First-principles data

Compound	Symmetry	Functional	Remark	Highest optical phonon frequency at Γ [cm^-1]
BaMnCoP2	I-4m2	PET-OMat-S (machine-learned potential)	without LO-TO splitting	405
MgLu2SiO6	I4/m	DFT-PBEsol	without LO-TO splitting	813